First-principles data

electron-induced heterolysis SiH2(SH) → SiH2⁺ + SH⁻ in the gas phase; CCSD(T)//ωB97X-D3(BJ) (remark: not checked against measurements); thermochemical threshold at 0 K 9.65 eV
Si adatom on Mo/Si-terminated A15 Mo3Si(211), bulk-truncated surface, most stable termination; r2SCAN (remark: not checked against measurements; this ideal face wouldn't be stable in equilibrium); Vineyard hopping prefactor ν across [01-1] 27 THz; magnitude of the imaginary frequency at the saddle point, across [01-1] 4.0 THz
gaseous OsF, name: osmium monofluoride; binary-encounter-Bethe (BEB) theory on Hartree-Fock orbitals with an ωB97M-V threshold (remark: not checked against measurements; its ionization threshold is unsure; Hartree-Fock's electronic state may differ from DFT's); total cross section for ionization by electron impact at 10 eV 0.151 Å²; total cross section for ionization by electron impact at 12 eV 0.569 Å²; total cross section for ionization by electron impact at 15 eV 1.38 Å²; total cross section for ionization by electron impact at 20 eV 2.68 Å²; total cross section for ionization by electron impact at 30 eV 4.52 Å²; total cross section for ionization by electron impact at 50 eV 5.93 Å²
pristine bixbyite In2O3(111) surface, ligand transfer O* + CCl4 → O-CCl3* + Cl*, which hands Cl to a top In atom (originally bonded to 5 O), 1.78 nm² slab cell; r2SCAN+rVV10 (remark: the ligand ends on another atom); Cl-In distance in the product between the atoms that were meant to bond 4.27 Å; bond distance of the new C–O bond in the final state 1.31 Å
a-Ga-Zn-O (cation ratio Ga:Zn = 5:1), O atom (bonded to 2 Ga and 1 Zn; 3.70 Å from the defect) at an O vacancy holding one H (charge -1; as H on metal; the missing O was bonded to 2 Ga and 2 Zn; nearest metals Ga at 1.4 Å, Ga at 1.7 Å, Ga at 2.1 Å, Ga at 3.0 Å and Ga at 3.6 Å); HSE06 on r2SCAN geometries (remark: such values missed their lab check; a learned potential made the glass; metals trap two of the electrons, and in HSE06 such forms are almost never as stable as charge +1); C_Q(¹⁷O) 5.99 MHz
OH-terminated α-cristobalite SiO2(101), 4.9 single SiOH/nm², reaction O-Hf(NEtMe)3* + O → O-HfO(NEtMe)2* + NEtMe (ligand's substitution by a radical; following O-H* + Hf(NEtMe)4 → O-Hf(NEtMe)3* + HNEtMe; the grafted Hf is bonded to one O and one OH of the surface), in-plane supercell area 1.63 nm²; r2SCAN+rVV10; zero-point energy correction to the reaction energy from the separated reactants to the separated products -0.05 eV
(0001) surface of β-Si3N4 with 6.0 OH and 6.0 NH groups per square nanometre, butanethiol adsorbed, in-plane cell area 1.50 nm²; r2SCAN+rVV10 (remark: the slab has a lower form); Δμ per cell on adsorption (positive for positive end outward) 0.20 e Å; zero-point energy (ZPE) contribution to the adsorption energy 0.03 eV; adsorption entropy ΔS_ads at 250 °C and 1 bar, harmonic approximation -170 J/(mol K)
gaseous Ru(acac), name: (acetylacetonato)ruthenium; ωB97M-V//ωB97X-D3(BJ) (remark: not checked against measurements; a ground state's spin is unsure; spin-contaminated); vertical EA 0.15 eV
1 ML H(fcc)/Ru(0001), C atom (in C6H16N, which has no bond to the surface; bonded to 2 H, N and C; one of 3 alike) of reacted NEt3 (turned into C6H16N (with H from the slab, with no bond to the surface)), adsorbate coverage of 0.99 per nm²; PBEsol ΔSCF on r2SCAN+rVV10 geometries (remark: not checked against measurements; other products may be lower; the hole is probably overscreened in this small cell; a charge-transfer final state, so the main line may lie higher); core-level C 1s binding-energy shift (relative to C bonded to 2 H, N and C in gaseous NEt3, after adding the adsorbate-free surface's work function) 1.55 eV
clean W(110), inhibitor layer of butanoic acid (bound by nPrCOOH → C4H7O* + O* + ½ H2), in-plane cell area 1.48 nm²; optB88-vdW//r2SCAN+rVV10 (remark: r2SCAN+rVV10 missed its lab check on layers' densities and losses; the first product reacted further); saturation coverage, until sites run out or further molecules gain over 1.9 eV less than the first 4.0 molecules per nm²
wurtzite AlN doped with 33.3% La on the cation sites, (0001) film, biaxial strain ε = +3%, one Al32La16N48 quasirandom cell, no domain walls; PBEsol (remark: not checked against measurements); elastic stiffness coefficient c11 (Voigt notation) 157 GPa; elastic stiffness coefficient c12 (Voigt notation) 86 GPa; elastic stiffness coefficient c13 (Voigt notation) 94 GPa; elastic stiffness coefficient c33 (Voigt notation) 207 GPa; elastic stiffness coefficient c44 (Voigt notation) 50 GPa
monoclinic HfO2 in P21/c, interstitial vanadium (V, which isn't a vacancy), in the lowest form on its migration path; PBEsol (remark: a rival form or path lies close; the supercell may bias an open shell's anisotropy; not checked against measurements); minimum eigenvalue of the elastic dipole tensor P(q = +2), electron chemical potential at the VBM (positive for a defect that expands the host) -5.7 eV; middle eigenvalue of the elastic dipole tensor, charge state +2, EF at the valence band maximum (positive for lattice expansion) 9.5 eV; elastic dipole tensor, max. principal value (q = +2, EF at VBM, > 0 for expansion) 17.3 eV
CH2OH(a) → HCHO(a) + H(a) on CoSi2(110)-Co/Si; harmonic transition-state theory on optB88-vdW//rev-vdW-DF2 (remark: the same calculation in rev-vdW-DF2 missed its lab check on barriers); lg(k_fwd/s⁻¹) at 200 °C 10.5; lg(k_fwd/s⁻¹) at 300 °C 11.0; lg(k_fwd/s⁻¹) at 400 °C 11.3; log10 of the reverse rate constant in s⁻¹ at 300 °C, per site at unit coverages 3.6
V_O in a-In-Ga-Zn-O (In:Ga:Zn = 1:4:1), averaged over sites; r2SCAN (remark: a learned potential made the glass; not checked against measurements; the RPA puts such levels lower in energy; some of its traps are shallow in r2SCAN, and may ionise in a larger cell); E_CBM - E(2+/0) -0.03 eV; E_CBM − ε(+2/0), with any energy-lowering hop made in each charge state -0.08 eV; +2/0 transition level below the conduction band, with both charges kept at one site 0.12 eV
Al(CH3CH(CH2)CH3)(Cp)* → Al(Cp)* + CH3CH(CH2)CH3* on Al/Co-terminated CoAl(110); RPBE//rev-vdW-DF2 (remark: the program warned about an electronic state; a much lower path may exist); transition-state energy relative to the adsorbed reactant 1.24 eV
amorphous oxide with a metal composition of In:Ga:Zn = 1:1:2, O atom (bonded to 1 Ga and 3 Zn; 3.21 Å from the defect) at an O vacancy holding two H (charge +2; as one H on metal and a hydroxyl; the missing O was bonded to 3 In and 1 Zn; nearest metals Zn at 1.9 Å, In at 2.0 Å, In at 2.3 Å, In at 2.9 Å and Zn at 3.7 Å); r2SCAN (remark: not checked against measurements; a learned potential made the glass; without the cell's charged background, about 0.2 eV higher per unit of positive charge; with the core hole its sign may differ); initial-state oxygen 1s core-electron binding energy minus its mean value in the film without defects 0.25 eV; initial-state O 1s core-level binding energy shift relative to the same atom in the defect-free structure 0.07 eV
reaction Cr(CO)4(g) → Cr(CO)3(g) + CO(g); r2SCAN-D4//ωB97X-D3(BJ) (remark: not checked against measurements; the double hybrid and the other functionals disagree; a ground state's spin is unsure); energy required to break the bond at T = 0 K 1.97 eV
BaCu6As2 in P4/mmm, r2SCAN-relaxed structure; r2SCAN + Boltzmann transport with a constant mean free path (remark: this method missed its lab check); ordinary Hall effect (OHE) coefficient in a weak a-axis magnetic field at 295 K (negative for electrons) 5.95 ×10⁻¹⁰ m³/C; RH (ordinary, B → 0, B ∥ c, T = 295 K, negative if electron-like) -1.91 ×10⁻¹⁰ m³/C; 295 K ordinary Hall coeff. (low field, avg. over directions, − for electrons, + for holes) 3.33 ×10⁻¹⁰ m³/C
WO2(OH)-OWO2OH + 2 HF reaction (aqueous, W-O cleavage, WO3 cluster model), 1 M pre-complexed etchant, +3 explicit H2O, new metal-ligand bond forms first; PBE0-D3(BJ)/SMD//B3LYP-D4 (remark: this method missed its lab check; the change with temperature is unreliable; rough, as its top isn't a saddle; the metal has fewer neighbors than in many solids, so may react far more easily than its film; the metal may hold too few waters; ωB97M-V's barriers on metals are below measured ones; forms with a further bridge, which can be much lower, were left out); log10 of the per-bond transition state theory rate in s⁻¹ at 80 °C with 1 M preformed etchant complex 5.1
amorphous In-Ga-Zn oxide (In:Ga:Zn = 3:1:2), H atom (neighbours In at 1.87 Å (which has 4 O), In at 2.10 Å (4 O); nearest O at 2.91 and 2.93 Å) at an O vacancy holding one H (charge +1; as H on metal; the missing O was bonded to 3 In; nearest metals In at 2.1 Å, In at 2.2 Å, In at 2.6 Å, Zn at 3.3 Å and Zn at 3.5 Å); HSE06 on r2SCAN geometries (remark: such values missed their lab check, which had only other elements; a learned potential made the glass); NQCC C_Q for ²H 0.052 MHz; asymmetry parameter η of the electric field gradient tensor 0.15
process e⁻ + Si(OH)2 → Si(OH) + OH⁻ (dissociative attachment, gas phase); B2GP-PLYP-D3(BJ)//ωB97X-D3(BJ) (remark: not checked against measurements); thermochemical threshold at 0 K 3.58 eV
a-Ga-Zn-O (cation ratio Ga:Zn = 1:5), O atom (bonded to 1 Ga and 2 Zn; 2.90 Å from the defect) (the lower in coupling of 2 such) at an O vacancy holding one H (charge -1; as H on metal; the missing O was bonded to 1 Ga and 2 Zn; nearest metals Zn at 1.8 Å, Zn at 2.1 Å, Zn at 2.7 Å, Zn at 2.7 Å and Ga at 2.9 Å); HSE06 on r2SCAN geometries (remark: such values missed their lab check; a learned potential made the glass; metals trap two of the electrons, and in HSE06 such forms are almost never as stable as charge +1); C_Q(¹⁷O) 4.02 MHz
a-Al2O3/a-InGaZnO4 interface with a nearby oxygen vacancy, d = 3.9 Å from interface 2 into a-InGaZnO4, first shell 3 Ga / 1 Zn; TASK (remark: one site in one model; shallow levels aren't counted; a lower structure may be missing); charge state stable throughout the band gap of amorphous InGaZnO4 2 e
TaN in P-6m2, randomly distributed Ta vacancies, Ta-site fraction 12%, overall site fraction 5.9/100; PBEsol; typical dNN(Ta–Ta) 2.82 Å; typical nearest-neighbor distance from Ta to N 2.12 Å; typical dNN(N–N) 2.75 Å
nitrided 4H-SiC(11-20)/SiO2 stack, model's 2 Si atoms bonded to two C, one H and one N in the 4H-SiC in a stack; PBEsol on HSE06 geometries (remark: atoms' shifts narrowly missed their lab check; one small model of the interface; the frozen core made Si's shifts 12% too large in test molecules); mean initial-state Si 2p binding-energy shift (relative to the mean line inside the 4H-SiC) 0.07 eV; lowest initial-state Si 2p binding-energy shift (relative to the mean line inside the 4H-SiC) 0.04 eV; highest initial-state Si 2p binding-energy shift (relative to the mean line inside the 4H-SiC) 0.09 eV
bare α-MoO3(010), recoil ejection of O from the surface, T = 0 K, cell area A = 1.29 nm², E_recoil = 7.439 eV, outward and ⊥ surface, outermost O bound to 1 surface Mo, single trajectory; r2SCAN molecular dynamics; atomic-sphere magnetic moment of the O at t = 6.2 fs 0.74 Bohr magnetons; atomic-sphere magnetic moment of the O at t = 14.95 fs 1.14 Bohr magnetons; atomic-sphere magnetic moment of the O at t = 28.15 fs 1.37 Bohr magnetons; atomic-sphere magnetic moment of the O at t = 45.93 fs 1.50 Bohr magnetons
antipolar Pbca-HfO2 with 6.25% of the host cations replaced by silicon, stress-free, Hf30Si2O64 SQS supercell, one configuration; LDA (remark: not checked against measurements); pseudocubic short-axis length 4.932 Å; intermediate pseudocubic lattice parameter 4.994 Å; longest pseudocubic lattice constant 5.138 Å
CH2CH(O)CHCH* + O* → CH2CH(O)CHC* + OH* step on the (111) surface of Ir; RPBE//rev-vdW-DF2 (remark: not checked against measurements); ΔE_rxn (species adsorbed separately) -0.17 eV
formation of Co(NO)* and CO* from Co(CO)(NO)* on the Co/Si-terminated (100) facet of CoSi already carrying 15.4 Si adatoms per nm², slab cell with a surface area of 1.17 nm²; harmonic transition-state theory on r2SCAN+rVV10//rev-vdW-DF2 (remark: the same calculation in rev-vdW-DF2 missed its lab check on clean surfaces' barriers; the surface itself rearranges; the layer rearranges into a higher form than its reference, and a lower one may exist; the slab's lower magnetic state isn't used); lg(k_fwd/s⁻¹) at 200 °C 0.2; lg(k_fwd/s⁻¹) at 300 °C 2.9; lg(k_fwd/s⁻¹) at 400 °C 4.8
wurtzite AlN doped with 8.33% In on the cation sites, (0001) film, biaxial strain ε = -1%, one Al44In4N48 quasirandom cell, no domain walls; PBEsol (remark: not checked against measurements); piezoelectric stress coefficient e33 1.32 C/m²; piezoelectric stress coefficient e31 -0.68 C/m²; piezoelectric stress coefficient e15 -0.43 C/m²; effective thin-film piezoelectric coefficient e31,f -1.06 C/m²
CH3CCH(ads) on Mo(111); rev-vdW-DF2 (remark: this method missed its lab check on binding energies); harmonic-oscillator adsorption free energy at 10 Pa, 200 °C -1.92 eV; harmonic-oscillator adsorption free energy at 10 Pa, 300 °C -1.65 eV; harmonic-oscillator adsorption free energy at 10 Pa, 400 °C -1.38 eV
cubic Y2O3, H–O defect pair (H_i–O_i), ground-state structure at each charge state q; r2SCAN (remark: not checked against measurements); minimum eigenvalue of the elastic dipole tensor P(q = -1), electron chemical potential at the VBM (positive for a defect that expands the host) 4.9 eV; middle eigenvalue of the elastic dipole tensor, charge state -1, EF at the valence band maximum (positive for lattice expansion) 6.9 eV; elastic dipole tensor, max. principal value (q = -1, EF at VBM, > 0 for expansion) 14.4 eV